TiW7 (P4/mmm) by optB86b-vdW => mass per unit volume 17.56 g cm⁻³, decomposition energy (negative if stable) 0 meV atom⁻¹, density of states at the Fermi level 0.40 per eV per atom